Calculated properties

Calculations on Al2Ga5P3Sb4 [R3m] (+3% biaxial strain in the (0001) plane) with GGA-PBEsol yield an E_strain of 17.41 meV per atom and an average of the two in-plane principal stresses (tension taken as positive) of 3.631 GPa.